Computed values

Compound, Symmetry, Case, Functional, Remark, Result
zinc-blende boron phosphide, "F-43m, cubic", "C_B, net charge +1 per defect, number density 1 x 10^20/cm^3, scattering by free charge carriers excluded", r2SCAN + T-matrix and Boltzmann transport, this method missed its lab check on dopants that give free carriers, average phonon-defect scattering rate at 1.5 THz due to the mass difference only 5.1e-05 ns⁻¹; average phonon-defect scattering rate at 2 THz due to the mass difference only 0.00016 ns⁻¹; average phonon-defect scattering rate at 3 THz due to the mass difference only 0.00087 ns⁻¹; average phonon-defect scattering rate at 4 THz due to the mass difference only 0.0030 ns⁻¹; average phonon-defect scattering rate at 6 THz due to the mass difference only 0.022 ns⁻¹; average phonon-defect scattering rate at 8 THz due to the mass difference only 0.097 ns⁻¹
zinc-blende boron arsenide, -, "Sn_B, net charge +1 per defect, number density 1 x 10^20/cm^3, scattering by free charge carriers excluded", r2SCAN + T-matrix and Boltzmann transport, this method missed its lab check on dopants that give free carriers, average phonon-defect scattering rate at 1.5 THz due to the mass difference only 0.60 ns⁻¹; average phonon-defect scattering rate at 2 THz due to the mass difference only 2.5 ns⁻¹; average phonon-defect scattering rate at 3 THz due to the mass difference only 35 ns⁻¹; average phonon-defect scattering rate at 4 THz due to the mass difference only 130 ns⁻¹; average phonon-defect scattering rate at 6 THz due to the mass difference only 36 ns⁻¹; average phonon-defect scattering rate at 8 THz due to the mass difference only 50 ns⁻¹
beta-Si3N4, P63/m, "In on Si's site, charge -1, no free-carrier scattering, 1e20 defects/cm³", HSE06 (partly with r2SCAN force constants) + T-matrix and Boltzmann transport, the same calculation in r2SCAN missed its lab check on dopants that give free carriers; this method makes the pure crystal's conductivity far too high, average phonon-defect scattering rate at 2 THz due to the mass difference only 1.6 ns⁻¹; average phonon-defect scattering rate at 3 THz due to the mass difference only 15 ns⁻¹; average phonon-defect scattering rate at 4 THz due to the mass difference only 59 ns⁻¹; average phonon-defect scattering rate at 6 THz due to the mass difference only 190 ns⁻¹; average phonon-defect scattering rate at 8 THz due to the mass difference only 90 ns⁻¹; average phonon-defect scattering rate at 12 THz due to the mass difference only 65 ns⁻¹
monoclinic HfO2, P21/c, "S on O's site, threefold O site, neutral, S relaxed off the site, 1e20 defects/cm³", HSE06 (partly with r2SCAN force constants) + T-matrix and Boltzmann transport, the same calculation in r2SCAN missed its lab check; the host's anharmonic force constants fit less well than usual, average phonon-defect scattering rate at 1.5 THz due to the mass difference only 0.010 ns⁻¹; average phonon-defect scattering rate at 2 THz due to the mass difference only 0.032 ns⁻¹; average phonon-defect scattering rate at 3 THz due to the mass difference only 0.23 ns⁻¹; average phonon-defect scattering rate at 4 THz due to the mass difference only 2.3 ns⁻¹; average phonon-defect scattering rate at 6 THz due to the mass difference only 16 ns⁻¹; average phonon-defect scattering rate at 8 THz due to the mass difference only 26 ns⁻¹
aluminum nitride, -, "Be_Al, net charge -1 per defect, number density 1 x 10^20/cm^3, scattering by free charge carriers excluded", PBEsol (partly with r2SCAN force constants) + T-matrix and Boltzmann transport, the same calculation in r2SCAN missed its lab check on dopants that give free carriers, average phonon-defect scattering rate at 2 THz due to the mass difference only 0.056 ns⁻¹; average phonon-defect scattering rate at 3 THz due to the mass difference only 0.27 ns⁻¹; average phonon-defect scattering rate at 4 THz due to the mass difference only 0.83 ns⁻¹; average phonon-defect scattering rate at 6 THz due to the mass difference only 4.3 ns⁻¹; average phonon-defect scattering rate at 8 THz due to the mass difference only 23 ns⁻¹; average phonon-defect scattering rate at 12 THz due to the mass difference only 81 ns⁻¹
ZnInGaO4, R3m, "Ca on Zn's site, ordered model, neutral, 1e20 defects/cm³", HSE06 (partly with r2SCAN force constants) + T-matrix and Boltzmann transport, "the same calculation in r2SCAN missed its lab check; the real, disordered material conducts heat much less well", average phonon-defect scattering rate at 0.5 THz due to the mass difference only 0.00071 ns⁻¹; average phonon-defect scattering rate at 1 THz due to the mass difference only 0.012 ns⁻¹; average phonon-defect scattering rate at 1.5 THz due to the mass difference only 0.062 ns⁻¹; average phonon-defect scattering rate at 2 THz due to the mass difference only 0.22 ns⁻¹; average phonon-defect scattering rate at 3 THz due to the mass difference only 2.8 ns⁻¹; average phonon-defect scattering rate at 4 THz due to the mass difference only 10 ns⁻¹
diamond cubic Si, Fd-3m, "Zn on Si's site, neutral, 2 unpaired electrons, 1e20 defects/cm³", PBEsol (partly with r2SCAN force constants) + T-matrix and Boltzmann transport, "the same calculation in r2SCAN missed its lab check; leaves out scattering by the defect's spin or reorientation; rough, as its electronic state depends on the k-points", average phonon-defect scattering rate at 1 THz due to the mass difference only 0.062 ns⁻¹; average phonon-defect scattering rate at 1.5 THz due to the mass difference only 0.38 ns⁻¹; average phonon-defect scattering rate at 2 THz due to the mass difference only 1.7 ns⁻¹; average phonon-defect scattering rate at 3 THz due to the mass difference only 47 ns⁻¹; average phonon-defect scattering rate at 4 THz due to the mass difference only 46 ns⁻¹; average phonon-defect scattering rate at 6 THz due to the mass difference only 28 ns⁻¹
indium(III) phosphide, -, "Y_In, neutral point defects, number density 1·10²⁰ cm⁻³", HSE06 (partly with r2SCAN force constants) + T-matrix and Boltzmann transport, the same calculation in r2SCAN missed its lab check, average phonon-defect scattering rate at 0.5 THz due to the mass difference only 0.0023 ns⁻¹; average phonon-defect scattering rate at 1 THz due to the mass difference only 0.049 ns⁻¹; average phonon-defect scattering rate at 1.5 THz due to the mass difference only 0.43 ns⁻¹; average phonon-defect scattering rate at 2 THz due to the mass difference only 3.4 ns⁻¹; average phonon-defect scattering rate at 3 THz due to the mass difference only 13 ns⁻¹
magnesia, -, "Be_Mg, neutral, Be relaxed off-center, defect concentration 1 × 10²⁰ cm⁻³", r2SCAN + T-matrix and Boltzmann transport, this method missed its lab check, average phonon-defect scattering rate at 2 THz due to the mass difference only 0.034 ns⁻¹; average phonon-defect scattering rate at 3 THz due to the mass difference only 0.17 ns⁻¹; average phonon-defect scattering rate at 4 THz due to the mass difference only 0.53 ns⁻¹; average phonon-defect scattering rate at 6 THz due to the mass difference only 2.6 ns⁻¹; average phonon-defect scattering rate at 8 THz due to the mass difference only 9.8 ns⁻¹; average phonon-defect scattering rate at 12 THz due to the mass difference only 17 ns⁻¹
germanium, -, "Ta_Ge, 1 × 10^20 defects per cm^3, each with charge -1 and 2 unpaired electrons, no phonon scattering by free carriers", r2SCAN + T-matrix and Boltzmann transport, this method missed its lab check on dopants that give free carriers; leaves out scattering by the defect's spin or reorientation, average phonon-defect scattering rate at 0.5 THz due to the mass difference only 0.026 ns⁻¹; average phonon-defect scattering rate at 1 THz due to the mass difference only 0.59 ns⁻¹; average phonon-defect scattering rate at 1.5 THz due to the mass difference only 7.6 ns⁻¹; average phonon-defect scattering rate at 2 THz due to the mass difference only 55 ns⁻¹; average phonon-defect scattering rate at 3 THz due to the mass difference only 21 ns⁻¹; average phonon-defect scattering rate at 4 THz due to the mass difference only 8.4 ns⁻¹
alpha-gallia, "R-3c, rhombohedral", "B_Ga, neutral, B relaxed off-center, defect concentration 1 × 10²⁰ cm⁻³", HSE06 (partly with r2SCAN force constants) + T-matrix and Boltzmann transport, the same calculation in r2SCAN missed its lab check; the change in the bonds probably reaches beyond the atoms calculated, average phonon-defect scattering rate at 1.5 THz due to the mass difference only 0.16 ns⁻¹; average phonon-defect scattering rate at 2 THz due to the mass difference only 0.51 ns⁻¹; average phonon-defect scattering rate at 3 THz due to the mass difference only 2.7 ns⁻¹; average phonon-defect scattering rate at 4 THz due to the mass difference only 12 ns⁻¹; average phonon-defect scattering rate at 6 THz due to the mass difference only 49 ns⁻¹; average phonon-defect scattering rate at 8 THz due to the mass difference only 57 ns⁻¹
boron nitride, "F-43m, cubic", "P_B, net charge +1, 1 unpaired e⁻, 1E20 defects/cc, free-carrier scattering omitted", r2SCAN + T-matrix and Boltzmann transport, this method missed its lab check on dopants that give free carriers; leaves out scattering by the defect's spin or reorientation, average phonon-defect scattering rate at 3 THz due to the mass difference only 0.062 ns⁻¹; average phonon-defect scattering rate at 4 THz due to the mass difference only 0.21 ns⁻¹; average phonon-defect scattering rate at 6 THz due to the mass difference only 1.4 ns⁻¹; average phonon-defect scattering rate at 8 THz due to the mass difference only 6.9 ns⁻¹; average phonon-defect scattering rate at 12 THz due to the mass difference only 110 ns⁻¹; average phonon-defect scattering rate at 16 THz due to the mass difference only 84 ns⁻¹
gallium(III) phosphide, -, "F_P, neutral, off-site F, vacancy–interstitial-like, defect concentration 1×10²⁰ cm⁻³", PBEsol (partly with r2SCAN force constants) + T-matrix and Boltzmann transport, "the same calculation in r2SCAN missed its lab check; rough, as an atom is too loosely held to be harmonic", average phonon-defect scattering rate at 0.5 THz due to the mass difference only 0.00032 ns⁻¹; average phonon-defect scattering rate at 1 THz due to the mass difference only 0.0055 ns⁻¹; average phonon-defect scattering rate at 1.5 THz due to the mass difference only 0.033 ns⁻¹; average phonon-defect scattering rate at 2 THz due to the mass difference only 0.15 ns⁻¹; average phonon-defect scattering rate at 3 THz due to the mass difference only 1.4 ns⁻¹
zinc-blende GeSi, "F-43m, cubic", "Be_Si, modeled as ordered, q = -2 defects at 1E20/cm³, no phonon scattering by electrons or holes", PBEsol (partly with r2SCAN force constants) + T-matrix and Boltzmann transport, "the same calculation in r2SCAN missed its lab check on dopants that give free carriers; the change in the bonds probably reaches beyond the atoms calculated; the real, disordered material conducts heat much less well", average phonon-defect scattering rate at 0.5 THz due to the mass difference only 0.00082 ns⁻¹; average phonon-defect scattering rate at 1 THz due to the mass difference only 0.014 ns⁻¹; average phonon-defect scattering rate at 1.5 THz due to the mass difference only 0.077 ns⁻¹; average phonon-defect scattering rate at 2 THz due to the mass difference only 0.36 ns⁻¹; average phonon-defect scattering rate at 3 THz due to the mass difference only 4.3 ns⁻¹; average phonon-defect scattering rate at 4 THz due to the mass difference only 4.6 ns⁻¹
gallium(III) arsenide, -, "P_As, neutral point defects, number density 1·10²⁰ cm⁻³", PBEsol (partly with r2SCAN force constants) + T-matrix and Boltzmann transport, the same calculation in r2SCAN missed its lab check, average phonon-defect scattering rate at 0.5 THz due to the mass difference only 0.0052 ns⁻¹; average phonon-defect scattering rate at 1 THz due to the mass difference only 0.095 ns⁻¹; average phonon-defect scattering rate at 1.5 THz due to the mass difference only 0.67 ns⁻¹; average phonon-defect scattering rate at 2 THz due to the mass difference only 3.8 ns⁻¹; average phonon-defect scattering rate at 3 THz due to the mass difference only 13 ns⁻¹; average phonon-defect scattering rate at 4 THz due to the mass difference only 3.6 ns⁻¹
gallium(III) nitride, -, "Sb_Ga, net charge +2 per defect, number density 1 x 10^20/cm^3, scattering by free charge carriers excluded", r2SCAN + T-matrix and Boltzmann transport, this method missed its lab check on dopants that give free carriers, average phonon-defect scattering rate at 1 THz due to the mass difference only 0.027 ns⁻¹; average phonon-defect scattering rate at 1.5 THz due to the mass difference only 0.15 ns⁻¹; average phonon-defect scattering rate at 2 THz due to the mass difference only 0.58 ns⁻¹; average phonon-defect scattering rate at 3 THz due to the mass difference only 5.7 ns⁻¹; average phonon-defect scattering rate at 4 THz due to the mass difference only 45 ns⁻¹; average phonon-defect scattering rate at 6 THz due to the mass difference only 22 ns⁻¹
zinc(II) oxide, -, "Ni_Zn, 1 × 10^20 defects per cm^3, each with charge +1 and 3 unpaired electrons, no phonon scattering by free carriers", PBEsol (partly with r2SCAN force constants) + T-matrix and Boltzmann transport, the same calculation in r2SCAN missed its lab check on dopants that give free carriers; leaves out scattering by the defect's spin or reorientation, average phonon-defect scattering rate at 1.5 THz due to the mass difference only 0.011 ns⁻¹; average phonon-defect scattering rate at 2 THz due to the mass difference only 0.040 ns⁻¹; average phonon-defect scattering rate at 3 THz due to the mass difference only 0.56 ns⁻¹; average phonon-defect scattering rate at 4 THz due to the mass difference only 0.93 ns⁻¹
3C-SiC, F-43m, "Ba on Si's site, charge +2, 4 unpaired electrons, no free-carrier scattering, 1e20 defects/cm³", PBEsol (partly with r2SCAN force constants) + T-matrix and Boltzmann transport, the same calculation in r2SCAN missed its lab check on dopants that give free carriers; leaves out scattering by the defect's spin or reorientation, average phonon-defect scattering rate at 2 THz due to the mass difference only 1.6 ns⁻¹; average phonon-defect scattering rate at 3 THz due to the mass difference only 16 ns⁻¹; average phonon-defect scattering rate at 4 THz due to the mass difference only 170 ns⁻¹; average phonon-defect scattering rate at 6 THz due to the mass difference only 180 ns⁻¹; average phonon-defect scattering rate at 8 THz due to the mass difference only 71 ns⁻¹; average phonon-defect scattering rate at 12 THz due to the mass difference only 65 ns⁻¹
zinc-blende aluminium phosphide, -, "Sb_Al, neutral point defects, number density 1·10²⁰ cm⁻³", r2SCAN + T-matrix and Boltzmann transport, this method missed its lab check, average phonon-defect scattering rate at 1 THz due to the mass difference only 0.52 ns⁻¹; average phonon-defect scattering rate at 1.5 THz due to the mass difference only 4.0 ns⁻¹; average phonon-defect scattering rate at 2 THz due to the mass difference only 28 ns⁻¹; average phonon-defect scattering rate at 3 THz due to the mass difference only 220 ns⁻¹; average phonon-defect scattering rate at 4 THz due to the mass difference only 73 ns⁻¹; average phonon-defect scattering rate at 6 THz due to the mass difference only 58 ns⁻¹
aluminum arsenide, -, "O_As, defect charge -1, O in a relaxed off-site position, scattering by free carriers excluded, 1e20 defects per cm³", PBEsol (partly with r2SCAN force constants) + T-matrix and Boltzmann transport, the same calculation in r2SCAN missed its lab check on dopants that give free carriers, average phonon-defect scattering rate at 0.5 THz due to the mass difference only 0.012 ns⁻¹; average phonon-defect scattering rate at 1 THz due to the mass difference only 0.20 ns⁻¹; average phonon-defect scattering rate at 1.5 THz due to the mass difference only 1.1 ns⁻¹; average phonon-defect scattering rate at 2 THz due to the mass difference only 4.3 ns⁻¹; average phonon-defect scattering rate at 3 THz due to the mass difference only 35 ns⁻¹; average phonon-defect scattering rate at 4 THz due to the mass difference only 83 ns⁻¹
rutile germanium oxide, -, "P_Ge, net charge +1 per defect, number density 1 x 10^20/cm^3, scattering by free charge carriers excluded", PBEsol (partly with r2SCAN force constants) + T-matrix and Boltzmann transport, the same calculation in r2SCAN missed its lab check on dopants that give free carriers, average phonon-defect scattering rate at 1.5 THz due to the mass difference only 0.060 ns⁻¹; average phonon-defect scattering rate at 2 THz due to the mass difference only 0.19 ns⁻¹; average phonon-defect scattering rate at 3 THz due to the mass difference only 1.0 ns⁻¹; average phonon-defect scattering rate at 4 THz due to the mass difference only 4.3 ns⁻¹; average phonon-defect scattering rate at 6 THz due to the mass difference only 26 ns⁻¹; average phonon-defect scattering rate at 8 THz due to the mass difference only 33 ns⁻¹
alpha-aluminium oxide, -, "Pd_Al, net charge +1 per defect, number density 1 x 10^20/cm^3, scattering by free charge carriers excluded", r2SCAN + T-matrix and Boltzmann transport, this method missed its lab check on dopants that give free carriers, average phonon-defect scattering rate at 2 THz due to the mass difference only 0.80 ns⁻¹; average phonon-defect scattering rate at 3 THz due to the mass difference only 6.5 ns⁻¹; average phonon-defect scattering rate at 4 THz due to the mass difference only 50 ns⁻¹; average phonon-defect scattering rate at 6 THz due to the mass difference only 190 ns⁻¹; average phonon-defect scattering rate at 8 THz due to the mass difference only 81 ns⁻¹; average phonon-defect scattering rate at 12 THz due to the mass difference only 42 ns⁻¹
bixbyite indium sesquioxide, "Ia-3, cubic", "Zn_In, In site with C2 symmetry, charge state -1, free-carrier scattering neglected, defect concentration 1 × 10²⁰ cm⁻³", HSE06 (partly with r2SCAN force constants) + T-matrix and Boltzmann transport, the same calculation in r2SCAN missed its lab check on dopants that give free carriers, average phonon-defect scattering rate at 0.5 THz due to the mass difference only 0.0027 ns⁻¹; average phonon-defect scattering rate at 1 THz due to the mass difference only 0.042 ns⁻¹; average phonon-defect scattering rate at 1.5 THz due to the mass difference only 0.21 ns⁻¹; average phonon-defect scattering rate at 2 THz due to the mass difference only 0.67 ns⁻¹; average phonon-defect scattering rate at 3 THz due to the mass difference only 4.1 ns⁻¹; average phonon-defect scattering rate at 4 THz due to the mass difference only 18 ns⁻¹
indium(III) arsenide, -, "Sn_In, net charge +1 per defect, number density 1 x 10^20/cm^3, scattering by free charge carriers excluded", r2SCAN + T-matrix and Boltzmann transport, this method missed its lab check on dopants that give free carriers; the host's gap nearly or wholly closes in this functional, average phonon-defect scattering rate at 0.5 THz due to the mass difference only 7.6e-05 ns⁻¹; average phonon-defect scattering rate at 1 THz due to the mass difference only 0.0024 ns⁻¹; average phonon-defect scattering rate at 1.5 THz due to the mass difference only 0.055 ns⁻¹; average phonon-defect scattering rate at 2 THz due to the mass difference only 0.054 ns⁻¹